First-principles data

| crystal | case | functional | remark | result |
|---|---|---|---|---|
| Si–O hydrolysis (cluster: Si(OH)3-OSi(OH)3, model for: SiO2, reagent and solvent: water) | in pure water, 4 extra waters treated explicitly, associative pathway other than the most favorable one found | ωB97M-V/SMD//B3LYP-D4 | this method missed its lab check | Gibbs free energy of activation ΔG‡ at 25 °C for the greatest climb from the reactants or any previously reached minimum 83.1 kJ/mol |
| bare copper(111) | reaction Hf(NMe2)4 → C8H23HfN4* + H* (by C-H scission; Hf(NMe2)4 = tetrakis(dimethylamido)hafnium) at a full inhibitor layer of thiophene (bound by thiophene → C4H3S* + ½ H2; 4.7 per nm²), surface cell area 1.48 nm² | r²SCAN+rVV10 | an unconfirmed saddle; the inhibitors move aside, over an unknown barrier | partial charge of the reacting Cu atom at the transition state from Bader analysis 0.08 e; partial charge of the reacting C atom at the transition state from Bader analysis 0.57 e; partial charge of the reacting H atom at the transition state from Bader analysis -0.20 e |
| the gas-phase ion-pair formation e⁻ + Ga(OiPr) → Ga⁺ + OiPr⁻ + e⁻ | - | CCSD(T)//ωB97X-D3(BJ) | not checked against measurements | E_th (thermochemical, 0 K) 8.38 eV |
| surface dissociation step CH3N(CH3)CH2CH2NCH3* + * → CH3N(CH3)CH2CHNCH3* + H* on Ni/Si-terminated NiSi(111) | - | rev-vdW-DF2 | - | C–H distance in the transition state, breaking bond 1.67 Å; magnitude of the imaginary frequency at the transition state in the rigid-slab approximation 849 cm-1; net charge on the adsorbate at the saddle point (Bader partitioning) -0.90 e; change in forward activation energy on including zero-point energy -0.17 eV |
| splitting of CH3C(CH)CH* into co-products CH3CCH* and CH* on the (110) face of molybdenum | - | harmonic transition-state theory on RPBE//rev-vdW-DF2 | - | lg(k_fwd/s⁻¹) at 200 °C 9.7; lg(k_fwd/s⁻¹) at 300 °C 10.2; lg(k_fwd/s⁻¹) at 400 °C 10.7; base-10 logarithm of the per-site reverse rate constant in s⁻¹ at 300 °C and unit coverages -0.2 |
| amorphous HfO2 with 6.7×10¹⁴ OH/cm² | reaction APTES → Si(OEt)2(C3H8N)* + OEt* (with further changes of bonds; APTES = (3-aminopropyl)triethoxysilane), surface cell area 1.19 nm² | optB88-vdW//r²SCAN+rVV10 | not checked against measurements; one patch of a glass that a learned potential made; other bonds change too | energy change of reaction from isolated reactants to adsorbed products -2.57 eV |
| hydrogenated amorphous silicon carbon nitride (SiCN:H) with 21 at.% H (model composition Si46N32C26H28) | reaction Si-C + NH3 → Si-NH2 + H-C of one molecule with one Si-C bond, attack at Si with 2 N and 2 C nearest neighbors, breaking a typical 1.91 Å bond to C, which has 4 Si neighbors and bond angles of 98°, 118° and 137° with that bond | rev-vdW-DF2 on r²SCAN+rVV10 geometries | barely checked against measurements; the glass is a bond-switching model; this glass's gap and easiest reactions may be those of defects; probably about 0.2 eV too low, to judge by coupled cluster on molecules | transition state energy E_TS (referenced to the free gas and pristine glass) 2.42 eV; ΔE‡ relative to the molecule's lowest minimum beside the bond 2.89 eV |
| amorphous Al2O3 bearing 7.2 fluorine atoms per square nanometer | Cl atom (bonded to Hf; one of 4 alike) of intact adsorbed HfCl4, coverage 0.90 × 10¹⁴ cm⁻² | r²SCAN+rVV10 | one small patch, and a learned potential made the glass; the surface is metastable, as it has a lower form; at best metastable, as a reacted form is lower | Cl-Hf bond distance 2.34 Å; height relative to the topmost heavy atom of the surface before adsorption 0.3 Å |
| a stack of amorphous HfO2 between W(110) electrodes with 6.2 more O per nm² | - | DFT-HSE06 | one small model of the interface | Bader charge transfer to the electrode per interface area, in electrons gained -8.08 per nm² |
| adsorbed ClF3 on the Si0.5Ge0.5(100)-2×1 surface with singly H-terminated dimers (one H per dimer atom) | coverage 0.82 per nm², reacted: split into Cl (on Si) and 3 × F (on Si), 3 Cl-F bonds opened | ωB97M-V//r²SCAN+rVV10 | not checked against measurements; one random arrangement of the alloy; other products may be lower | reactive adsorption energy from the gas (negative if exothermic) -10.65 eV |
| the gas-phase abstraction AlH(CH3)2 + H → Al(CH3)2 + H2 | - | transition-state theory with Eckart tunneling on r²SCAN-D4//ωB97X-D3(BJ) | in ωB97M-V at 300 °C it's limited by collisions, so only an upper bound; overstated, as the saddle lies below the reactants | log10 of the bimolecular rate constant in cm³/(molecule·s) at 100 °C (high-pressure limit) -8.7; log10 of the bimolecular rate constant in cm³/(molecule·s) at 200 °C (high-pressure limit) -8.6; log10 of the bimolecular rate constant in cm³/(molecule·s) at 300 °C (high-pressure limit) -8.6; log10 of the bimolecular rate constant in cm³/(molecule·s) at 400 °C (high-pressure limit) -8.5 |
| reaction Ta(HN(CH3)2)(N(CH3)2)3(NH2)* → Ta(N(CH3)2)3(NH2)* + HN(CH3)2* on N-terminated ε-TaN(10-11) | - | harmonic transition-state theory on r²SCAN+rVV10//rev-vdW-DF2 | the same calculation in rev-vdW-DF2 missed its lab check on barriers; only an estimate, as no saddle converged; a reactant or product has no intact minimum | base-10 logarithm of the per-site reverse rate constant in s⁻¹ at 300 °C and unit coverages -13.0 |
| gaseous VI3 | - | PBE0-D3(BJ) | - | dipole moment 0.62 D; energy of the highest-lying occupied molecular orbital -7.27 eV; theoretical HOMO-LUMO energy gap 3.26 eV; zero point energy 5.8 kJ/mol; standard molar entropy at 298 K 391 J/(mol K); harmonic wavenumber of the most intense infrared absorption 310 cm-1 |
| gas-phase reaction GaMe3(CO) → GaMe3 + CO | - | ωB97M-V//PBE0-D3(BJ) | this method missed its lab check | reaction enthalpy for bond cleavage at 298 K 14.3 kJ/mol; ΔG (298 K, 1 bar) -25 kJ/mol; ΔG (500 K, 1 bar) -52 kJ/mol; ΔG (700 K, 1 bar) -78 kJ/mol |
| Al on Si's site in a stack of amorphous SiO2 between Ru(0001) electrodes with 1.1 more O per nm² | 2.6 Å from the electrode's outer plane at interface 1, at a site bonded to 4 O, 10.5×10¹³ per cm² | LAK | one site in one model | number of electrons the electrode gains from the defect, from Bader analysis -0.50; Bader charge of the Al atom 2.60 e |
| gaseous TMCTS | name: 2,4,6,8-tetramethylcyclotetrasiloxane | binary-encounter-Bethe (BEB) theory on Hartree-Fock orbitals with an ωB97M-V threshold | not checked against measurements | E(σ_max) for electron-impact ionization 80 eV |
| clean Al(110) surface after uptake of 1.1 I atoms/nm² | 0.90 nm² supercell | rev-vdW-DF2//r²SCAN+rVV10 | r2SCAN+rVV10 missed its lab check on level shifts | electron work function 4.38 eV; work function change upon surface modification 0.12 eV |
| pair of neutral Cd and Ta atoms in vacuum | head-on approach along the lowest potential curve found, at the stated c.m. energy | scalar-relativistic ωB97M-V | not checked against measurements | turning-point distance for a collision energy of 300 eV 0.968 Å; turning-point distance for a collision energy of 1000 eV 0.731 Å; turning-point distance for a collision energy of 3000 eV 0.538 Å |
| an isolated pair of neutral Cd and I atoms | lowest electronic state found, relative to the separate atoms | scalar-relativistic MP2 | not checked against measurements; less sure, as one determinant describes the pair poorly | pair interaction energy at an interatomic distance of 0.9 Å 462.7 eV |
| SiO2 on Si(001) | O atom (bonded to 2 Si at 1.63 Å with an angle of 128°; 3.4 Å from the defect's centre; 4.7 Å into the amorphous SiO2 from the interface) at a Si dangling bond (backed by three O) (charge 0; spin moment 1 μB; 3.1 Å into the amorphous SiO2 from the interface) in a stack | r²SCAN ΔSCF on HSE06 geometries | atoms' shifts narrowly missed their lab check; one small model of the interface; the mean of any spin-split line | ΔBE (O 1s, same atom, with defect minus without) 0.00 eV |
| cyclo[CCCHCHCH]* → cyclo[CCCCHCH]* + H* on the Sc/Si-terminated ScSi(010) surface (axes c < a < b) | - | harmonic transition-state theory on RPBE//rev-vdW-DF2 | the barrier may be too low, as DFT didn't follow the whole path | lg(k_fwd/s⁻¹) at 200 °C -1.4; lg(k_fwd/s⁻¹) at 300 °C 1.0; lg(k_fwd/s⁻¹) at 400 °C 2.7; base-10 logarithm of the per-site reverse rate constant in s⁻¹ at 300 °C and unit coverages 2.3 |
| (111) surface of TiN with a full oxygen overlayer where the next nitrogen layer would lie and hydrogen on every third oxygen atom | C atom (bonded to 3 H and C; one of 3 alike) of intact adsorbed AlEt3, coverage 1.08 × 10¹⁴ cm⁻² | r²SCAN ΔSCF on r²SCAN+rVV10 geometries | its lab check passed, but had no case like this; an idealized termination; the hole is probably overscreened in this small cell | E_B(C 1s) (E_F = 0, calibrated to one experimental line) 284.56 eV |
| Pt(MeCp)Me3 adsorbed on hydroxylated wurtzite ZnO(10-10), with 3.0 terminal OH, 3.0 bridging OH and 3.0 H2O per nm² | not dissociated, surface concentration 0.75E14 cm-2 | r²SCAN+rVV10 | - | Bader charge on the adsorbate (net, positive for electron loss) 0.01 e; adsorption-induced vacuum level shift -0.21 eV |
| amorphous oxide of In and Ga in the atomic ratio 1:5 | O atom (bonded to 3 Ga at 1.85 to 1.89 Å), defect-free, melt-quenched sample 1 | DFT-r2SCAN | such values missed their lab check; a learned potential made the glass | ¹⁷O C_Q 5.76 MHz; η_Q 0.19 |